Computed values

r²SCAN+D3(BJ) run on ordered TaTe0.75S1.25 (space group Pm) (remark: doubtful: it includes the strain energy of another functional's geometry) finished: energy of mixing ΔE_mix (reference states: TaS2 and TaTe2, both in space group R3m) = 8.014 meV/atom